Simulation summary

SrIn2Si2 (I4/mmm)
functional: PBEsol
density of states within about 0.2 eV of the Fermi level: 0.431 states/eV per atom